r2SCAN+rVV10 run on Fm-3m KF(100) on P212121 As2O5(100) finished: shortest nearest-neighbor distance across the interface = 1.76 Å, interface dipole potential step ΔV = -2.12 eV
r2SCAN+rVV10 run on Fm-3m PtIn2(111) on F-43m ZnSe(111)B, fit 3 finished: shortest nearest-neighbor distance across the interface = 2.56 Å, interface dipole potential step ΔV = -0.442 eV
r2SCAN+rVV10 run on R32 Ni3S2(01-12) on Fm-3m CdO(100) finished: shortest nearest-neighbor distance across the interface = 1.88 Å, interface dipole potential step ΔV = 0.847 eV
r2SCAN+rVV10 run on Cmcm SrSn (010) on a C2/m HgCdO2 (11-1) substrate finished: shortest nearest-neighbor distance across the interface = 2.41 Å, interface dipole potential step ΔV = -1.89 eV
r2SCAN+rVV10 run on R-3m PtCoO2(11-20) on P63/mmc WSe2(0001), fit 2 finished: shortest nearest-neighbor distance across the interface = 2.61 Å, interface dipole potential step ΔV = 0.410 eV
r2SCAN+rVV10 run on R3m Ga3PO7(11-20) on F-43m SiC(100) finished: shortest nearest-neighbor distance across the interface = 1.59 Å
r2SCAN+rVV10 run on Fd-3m TiW (110) [bcc (110)] on an Imma Zn2SnO4 (100) [spinel (110)] substrate finished: shortest nearest-neighbor distance across the interface = 1.90 Å, interface dipole potential step ΔV = 0.0270 eV
r2SCAN+rVV10 run on Fd-3m LaRu2 (110) on a P63mc AlN (11-20) substrate finished: shortest nearest-neighbor distance across the interface = 2.16 Å, interface dipole potential step ΔV = -0.315 eV
r2SCAN+rVV10 run on Pm-3m CuAu3 (111) on a R-3m Sb2Te3 (0001) substrate finished: shortest nearest-neighbor distance across the interface = 2.73 Å, interface dipole potential step ΔV = 0.720 eV
r2SCAN+rVV10 run on P-6m2 WN (10-10) on an I4/mmm SnF4 (001) substrate finished: shortest nearest-neighbor distance across the interface = 2.37 Å, interface dipole potential step ΔV = -1.99 eV
r2SCAN+rVV10 run on Pm-3m LaCd (100) on a P63/m Si3N4 (10-10) substrate finished: shortest nearest-neighbor distance across the interface = 2.38 Å, interface dipole potential step ΔV = -2.37 eV
r2SCAN+rVV10 run on I4/mmm In (001) on a F-43m AgI (100) substrate finished: shortest nearest-neighbor distance across the interface = 2.88 Å, interface dipole potential step ΔV = -1.13 eV
r2SCAN+rVV10 run on Pnnm Pd2B (101) on an I41/amd BaCu2O2 (100) substrate finished: shortest nearest-neighbor distance across the interface = 1.99 Å, interface dipole potential step ΔV = 1.75 eV
r2SCAN+rVV10 run on P63/mmc Ti2GaN (0001) on a 4H SiC (10-10) substrate finished: shortest nearest-neighbor distance across the interface = 2.08 Å, interface dipole potential step ΔV = 0.220 eV
r2SCAN+rVV10 run on Pm-3m PbTiO3 (100) on a R-3c LaAlO3 (01-12) substrate finished: shortest nearest-neighbor distance across the interface = 1.77 Å
r2SCAN+rVV10 run on P-62m TaN(10-11) on Pnma CaZrO3(100) finished: shortest nearest-neighbor distance across the interface = 1.92 Å, interface dipole potential step ΔV = 0.842 eV
r2SCAN+rVV10 run on Fm-3m Co2MnGe (100) on a Pm-3m BaZrO3 (100) substrate, fit 2 finished: shortest nearest-neighbor distance across the interface = 1.93 Å, interface dipole potential step ΔV = 1.19 eV
r2SCAN+rVV10 run on Im-3m W(110) on Ia-3 Sc2O3(110) finished: shortest nearest-neighbor distance across the interface = 2.13 Å, interface dipole potential step ΔV = 2.40 eV
r2SCAN+rVV10 run on Fm-3m Ir (111) on a P-3m1 CaMg2N2 (0001) substrate finished: shortest nearest-neighbor distance across the interface = 1.93 Å, interface dipole potential step ΔV = 2.63 eV
r2SCAN+rVV10 run on Pm-3m Fe4N (111) on a Fm-3m K2Se (111) substrate finished: shortest nearest-neighbor distance across the interface = 2.60 Å, interface dipole potential step ΔV = 3.62 eV
r2SCAN+rVV10 run on Im-3m Fe (110) on a P-1 Fe3Al2Si3 (001) substrate finished: shortest nearest-neighbor distance across the interface = 2.34 Å, interface dipole potential step ΔV = 0.548 eV
r2SCAN+rVV10 run on P63/mmc Ru (0001) on a P63mc GaN (10-10) substrate finished: shortest nearest-neighbor distance across the interface = 2.18 Å, interface dipole potential step ΔV = 0.398 eV
r2SCAN+rVV10 run on 4H SiC (0001)A on a P-3m1 SrMg2N2 (0001) substrate finished: shortest nearest-neighbor distance across the interface = 1.81 Å
r2SCAN+rVV10 run on C2/m NbSb2 (001) on a P63mc AlN (10-10) substrate, fit 2 finished: shortest nearest-neighbor distance across the interface = 2.14 Å, interface dipole potential step ΔV = 0.155 eV
r2SCAN+rVV10 run on Im-3m Fe (100) on a Fm-3m NaCl (100) substrate finished: shortest nearest-neighbor distance across the interface = 3.33 Å, interface dipole potential step ΔV = 0.851 eV
r2SCAN+rVV10 run on Fm-3m TiN (100) on a P63/mmc AuSn (10-11) substrate finished: shortest nearest-neighbor distance across the interface = 2.39 Å
r2SCAN+rVV10 run on Pnma TiB(101) on Fm-3m Li3Sb(111) finished: shortest nearest-neighbor distance across the interface = 2.18 Å, interface dipole potential step ΔV = 0.748 eV
r2SCAN+rVV10 run on P213 RhSi (100) on a P42/mnm SnO2 (100) substrate, fit 3 finished: shortest nearest-neighbor distance across the interface = 1.65 Å, interface dipole potential step ΔV = -1.55 eV
r2SCAN+rVV10 run on Fm-3m Ag (111) on an I-42m NiSi3P4 (102) substrate finished: shortest nearest-neighbor distance across the interface = 2.44 Å, interface dipole potential step ΔV = -0.762 eV
r2SCAN+rVV10 run on P63/mmc Ti(0001) on F-43m GaSb(111)A, fit 2 finished: shortest nearest-neighbor distance across the interface = 2.61 Å, interface dipole potential step ΔV = 0.830 eV
r2SCAN+rVV10 run on P63/mmc Zr (10-11) on a Pnma CaZrO3 (001) substrate finished: shortest nearest-neighbor distance across the interface = 2.18 Å, interface dipole potential step ΔV = 1.71 eV
r2SCAN+rVV10 run on P63/mmc Ru (0001) on a Fm-3m NaF (100) substrate finished: shortest nearest-neighbor distance across the interface = 2.71 Å, interface dipole potential step ΔV = 1.64 eV